According to v2-sregTM, LaNiNb2O7Br (P4/mmm, tetragonal) has a density of states within about 0.4 eV of the Fermi level of 0.149 states/eV per atom. At the HSE06 level, SrCa3Ir2Ag2N2 (Pmma, orthorhombic) shows a density of states within about 0.4 eV of the Fermi level of 0.331 states/eV per atom. At the PBEsol level, V10CuAu (C2/m, monoclinic) (+3% shear strain between [010] and [100]) shows a density of states within about 0.4 eV of the Fermi level of 1.075 states/eV per atom, an energy relative to the unstrained cell of 2.772 meV/atom and a shear stress of 2.229 GPa. At the HSE06 level, CrAs2 (Pa-3) shows a density of states within about 0.4 eV of the Fermi level of 0.595 states/eV per atom, a spin polarisation near the Fermi level of -20.58 % and a largest spin moment on one atom of 3.272 μB. Experimentally, CrSe (phase not stated) has an ordered moment of 2.9 μB (for Cr, in the basal plane, only the component perpendicular to c; non-collinear umbrella structure, total moment is larger, neutron diffraction). According to AM05+SOC, chromium(II) selenide (I-4m2, tetragonal) has a density of states within about 0.4 eV of the Fermi level of 0.446 states/eV per atom, a largest spin moment on one atom of 3.405 μB and a largest orbital moment on one atom, in size of 0.006 μB. At the MS-PBEl level, MgPd4O8 (R-3m, rhombohedral) (+1.2% shear strain between [11-20] and [1-100]) (remark: doubtful: the cells may differ in a second way, such as a distortion that only some of them made, so their differences needn't come from the stated change) shows a density of states within about 0.4 eV of the Fermi level of 0.476 states/eV per atom. At the HSE06 level, Mg2Pt9Ni (P4/mmm, tetragonal) shows a density of states within about 0.4 eV of the Fermi level of 0.678 states/eV per atom, a shear modulus (Hill average) of 82.77 GPa, a Young's modulus (Hill average) of 221.1 GPa, an elastic constant C11 of 297.3 GPa, an elastic constant C12 of 189.7 GPa and an elastic constant C13 of 183.7 GPa. According to TM, MgSiB4 (Immm, orthorhombic) has a density of states within about 0.4 eV of the Fermi level of 0.154 states/eV per atom. According to PBEsol, CuGaS2 (F-43m) has a density of states within about 0.4 eV of the Fermi level of 0.230 states/eV per atom and an energy relative to the P-4m2 order of 87.30 meV/atom. At the r2SCAN level, In2Au4BiSb (Amm2, orthorhombic) (+0.8% uniaxial strain along [010]) shows a density of states within about 0.4 eV of the Fermi level of 0.374 states/eV per atom and a uniaxial stress, positive in tension of 0.146 GPa. At the PBEsol level, Ag7AuGa2Sb (Cm, monoclinic) shows a density of states within about 0.4 eV of the Fermi level of 0.309 states/eV per atom. According to SG4, Ag8In2SnPbSb4 (Cmmm, orthorhombic) (remark: doubtful) has a density of states within about 0.4 eV of the Fermi level of 0.342 states/eV per atom.